Within transition-state theory on CCSD(T)//PBE0-D3(BJ), the gas-phase reaction Cd(NEtMe)2 → CdH(NEtMe) + MeN=CHMe (remark: not checked against measurements) is found to have a log10 of the high-pressure rate constant in s⁻¹ (200 °C) of -6.1, a log10 of the high-pressure rate constant in s⁻¹ (300 °C) of -2.7 and a log10 of the high-pressure rate constant in s⁻¹ (400 °C) of -0.3.